{"compound": "NiRhNb", "space_group": "Amm2", "method": "MACE-MPA-0 (machine-learned potential)", "heat of formation [eV per atom]": -0.34}
{"compound": "MnC4N6", "space_group": "P42/mnm", "system": "O substituting for N (next to 1 C), 1 in 24", "method": "PBEsol", "remark": "not the ground state; doubtful: the cell isn't fully relaxed", "total spin magnetic moment of the cell [μB]": 19, "maximum local spin moment [μB]": 4.183}
{"compound": "WNb3HfC5", "space_group": "R3m", "system": "vanadium substituting for Hf, sublattice concentration 1/4", "method": "r2SCAN+D3(BJ)-ATM+SOC", "remark": "doubtful: it includes the strain energy of another functional's geometry", "substitution energy [eV]": 1.70}
{"compound": "Ca2Rh", "space_group": "Fm-3m", "system": "(111) surface, 3.9 Å film", "method": "MS0", "remark": "doubtful: it includes the strain energy of another functional's geometry", "γ_surf [J/m2]": 0.54}
{"compound": "Hf3C2O", "space_group": "C2/m", "method": "MACE-MPA-0 (machine-learned potential)", "heat of formation [eV per atom]": -1.63}
{"compound": "IrHfGe", "space_group": "Pnma", "system": "neutral Ir_i center, 24 atoms per supercell, pure elements as reference", "method": "PBEsol", "defect formation enthalpy ΔHf [eV]": 4.36}
{"compound": "AlInSc2N4", "space_group": "P4mm", "system": "Pb_Sc center (site 2 of 2), sublattice concentration 1/8", "method": "HSE06", "remark": "doubtful: a missing or small moment may come from starting with too little spin, or none", "calculated width of the largest electronic gap close to EF [eV]": 0.617, "calculated ε(lowest unoccupied) − ε(highest occupied) [eV]": 0.000, "total spin magnetic moment of the cell [μB]": 0.000, "maximum local spin moment [μB]": 0.000}
{"compound": "D011 Al3Ni", "system": "Pb_Al center (3-fold site), sublattice concentration 1/24", "method": "LDA", "average DOS within approximately ±0.4 eV of the Fermi level [states/eV per atom]": 0.292}
{"compound": "BiAlO4", "space_group": "Cmmm", "system": "(100) surface, film thickness 9.7 Å", "method": "PBEsol", "γ_surf [J/m2]": 1.48}
{"compound": "PtBa2", "space_group": "R-3m", "system": "(11-20) surface, film thickness 6.8 Å", "method": "PBEsol", "γ_surf [J/m2]": 0.55}
{"compound": "PdSrSb", "space_group": "I41md", "system": "(100) surface, film thickness 11.2 Å", "method": "LDA", "average DOS within approximately ±0.2 eV of the Fermi level [states/eV per atom]": 0.524}
{"compound": "Ti4Ru5Ge", "space_group": "P4/mmm", "system": "(101) surface, 11.9 Å film", "method": "PBEsol", "WF [eV]": 3.77}
{"compound": "ordered Ga0.2Al0.8N", "space_group": "Immm", "system": "(001) surface, film thickness 21.7 Å", "method": "r2SCAN", "VBM depth below vacuum [eV]": 4.74}
{"compound": "HfMo2N3", "space_group": "P6322", "system": "neutral Mo vacancy (site 2 of 2), 36-atom cell", "method": "HSE06", "average DOS within approximately ±0.4 eV of the Fermi level [states/eV per atom]": 0.293}
{"compound": "Ta5ZrC6", "space_group": "P2/m", "system": "neutral V_C center (site 3 of 4), supercell of 24 atoms", "method": "r2SCAN", "average DOS within approximately ±0.4 eV of the Fermi level [states/eV per atom]": 0.317}
{"compound": "In2BPAs2", "space_group": "Imm2", "system": "neutral V_B center, 30 atoms per supercell, pure elements as reference", "method": "LDA", "defect formation enthalpy ΔHf [eV]": -0.85}